DFT results

We ran transition-state theory on r2SCAN+rVV10 on benzaldehyde adsorbed on amorphous Si3N4 with 4.3 NH2 and 4.3 NH per nm² (1.16 nm² cell, gas at 10 Pa) (remark: not checked against measurements; one patch of a glass that a learned potential made; the slab has a lower form) and found that its log10 of the equilibrium fractional coverage by the intact molecule, ignoring reactions (250 °C) is -6.0.